Simulation summary

crystal, system, method, remark, result
free-standing (1̄01) slab of monoclinic (P21/c) ZrO₂ with 8 cation layers, H₂O coverage of 2 per 35 Å² on each side, PBEsol on r2SCAN+rVV10 geometries, not checked against measurements, E − E_ref (ref.: bulk monoclinic P21/c with isolated H₂O at 0 K) 19.3 meV per cation
Pca2_1 Hf₀.₅Zr₀.₅O₂ (100) slab in vacuum (6 cation layers), "polar axis: c, ordering: alternate Hf and Zr planes, adsorbate loading per face: 3 H₂O per 26 Å²", HSE06 on r2SCAN+rVV10 geometries, not checked against measurements, E − E_ref (ref.: bulk monoclinic P21/c with isolated H₂O at 0 K) -17.3 meV per cation; bulk energy of the parent phase with respect to monoclinic P21/c bulk 66.5 meV per cation